PBEsol gives monoclinic GaBAl₂N₂P₂ in Pm, #6 a directional harmonic mean hole mass ⟨1/m_h*⟩⁻¹ of 0.384 m_0, a shear modulus (VRH average) of 73.16 GPa, a modulus of elasticity (Hill average) of 187.2 GPa, a Γ-point frequency of the computational cell's topmost phonon branch of 833.8 1/cm, a ΔH_mix relative to GaAlNP (Pmc21) and BAlNP (Pmc21) of 34.63 meV atom⁻¹ and a ν_VRH of 0.280.